bare TiN(100), MoCl5 adsorbed on a full inhibitor layer of benzotriazole (bound by benzotriazole → C6H4N3* + ½ H2; 5.0 per nm²), less one molecule per cell,, 1.78 nm² cell
functional: transition-state theory on rev-vdW-DF2//r²SCAN+rVV10
remark: not checked against measurements; it binds more strongly between the inhibitors; its electronic state is in doubt; the adsorbed precursor is ionized, so this holds only at about one per cell; with estimated vibrations
Arrhenius activation energy of molecular desorption (400 °C): 0.77 eV
log10 of the rate constant of molecular desorption in s⁻¹ (250 °C): 9.4
log10 of the rate constant of molecular desorption in s⁻¹ (400 °C): 11.1
log10 of the rate constant of molecular desorption in s⁻¹ (550 °C): 12.1

the gas-phase dissociative electron attachment e⁻ + CHF2CHF → CHF=CHF + F⁻, parent molecule: 1,2,2-trifluoroethyl radical
functional: ωB97M-V//ωB97X-D3(BJ)
remark: not checked against measurements
thermochemical threshold energy at 0 K: -0.92 eV

the aqueous conversion of [Ni(C3H4N2)(OH)(H2O)4]⁺ (octahedral, triplet, ligand bound by 1 ring N, protonated at ring N) to [Ni(C3H3N2)(H2O)5]⁺ (octahedral, triplet, ligand bound by 1 ring N), balanced by liquid water; ligand, in any protonation state: pyrazole
functional: LC-ωPBE-D3(BJ)/SMD//B3LYP-D4 with no outer waters
remark: not checked against measurements
standard Gibbs energy change at 25 °C: 0.5 kJ/mol

La- and Nb-codoped o-ZrO$_{2}$ (Pca2₁), La at 6.25% and Nb at 6.25% of the cation sublattice, stress-free, one quasi-random Zr28La2Nb2O64 cell, uniform polarization reversal through the tetragonal structure
functional: LDA
remark: the same calculation in r2SCAN+rVV10 missed its lab check; probably an upper bound; real films switch at far lower fields
intrinsic coercive field from the path's steepest slope (forward): 7.6 MV/cm
intrinsic coercive field from the path's steepest slope (backward): 8.2 MV/cm

polar orthorhombic (Pca21) Hf0.5Zr0.5O2 with Y on 6.25% of the cation sites and compensating vacancies on 1.56% of the O sites, (001) film at -2% biaxial strain, one quasi-random Hf15Zr15Y2O63 cell
functional: r²SCAN
remark: not checked against measurements
lattice constant a: 5.172 Å
lattice constant b: 4.965 Å
lattice constant c: 5.174 Å

bare a-Al$_{2}$O$_{3}$, reaction Al* + TaCl5(g) → [1 Ta in Al's place, with 2 Cl adsorbed]* + AlCl3(g) at a top Al atom (originally bonded to 3 O), 1.11 nm² cell
functional: RPBE//r²SCAN+rVV10
remark: not checked against measurements; one patch of a glass that a learned potential made
reaction energy of the conversion: -1.47 eV

stepped Si(001)-(2×1) with rebonded SB steps, H-terminated except at the reaction site, reaction SiH3CH3(g) → SiH2CH3* + H* (dissociative adsorption) at two neighbouring rebonded atoms at a step's foot (bare Ge and bare Ge), 4.73 nm² cell
functional: transition-state theory on HSE06-D3(BJ)//r²SCAN+rVV10
remark: r2SCAN+rVV10 missed its lab check on barriers
log10 of the rate constant of crossing the barrier in s⁻¹ (from the adsorbed state, 800 °C): 11.2
log10 of the rate constant of crossing the barrier in s⁻¹ (from the adsorbed state, 1000 °C): 11.4

Mg$_{2}$Rh [I4/mmm], r2SCAN structure
functional: r²SCAN
ballistic conductance per area (across the (001) plane): 0.643 ×10¹⁵ S/m²
ballistic conductance per area (across the (100) plane): 0.559 ×10¹⁵ S/m²
ballistic conductance per area (across the (110) plane): 0.493 ×10¹⁵ S/m²
ballistic conductance per area (across the (101) plane): 0.552 ×10¹⁵ S/m²
ballistic conductance per area (across the (111) plane): 0.513 ×10¹⁵ S/m²

SiH(CH$_{3}$)$_{3}$/Ru(0001)
functional: optB88-vdW//rev-vdW-DF2
remark: the same calculation in rev-vdW-DF2 missed its lab check on binding energies
harmonic free energy of adsorption at 10 Pa (200 °C): 0.59 eV
harmonic free energy of adsorption at 10 Pa (300 °C): 0.81 eV
harmonic free energy of adsorption at 10 Pa (400 °C): 1.03 eV

Cl⁻ production by DEA to gas-phase ZrH$_{3}$Cl with ZrH$_{3}$ as the neutral fragment
functional: CCSD(T)//ωB97X-D3(BJ)
remark: not checked against measurements
thermochemical threshold energy at 0 K: 1.77 eV

gaseous TaS, name: tantalum monosulfide
functional: B2GP-PLYP-D3(BJ)//ωB97X-D3(BJ)
remark: not checked against measurements; includes a large, rough spin-orbit shift
anion vertical detachment energy: 1.07 eV

AlN(10-10), with one NH2 on each top Al and one H on each top N, band of the symmetric N-H stretch of hydrogen-bonded NH2 bonded to Al (one mode per cell) at the reacting site after the step N-H* + Hf(NMe2)4 → N-Hf(NMe2)3* + HNMe2, 0.9 nm² cell
functional: r²SCAN+rVV10
remark: noisy force constants; the product may have lower forms; rough for a hydrogen-bonded group
anharmonic wavenumber (Morse estimate): 3267 cm-1